CuOZr₃ in Cmcm / r2SCAN meta-GGA / ρ: 7.14 g/cm3 / decomposition energy ΔE_d (compound minus competing phases): 8 meV/atom / cohesive energy per atom: 6.04 eV per atom / DOS at E_F: 0.74 per eV per atom
Pd2Te in Pnma / derived from Eliashberg theory (on r²SCAN's linear response, with PBEsol's spin-orbit correction) / depairing current density J_d of the defect-free crystal: 4.2 MA/cm²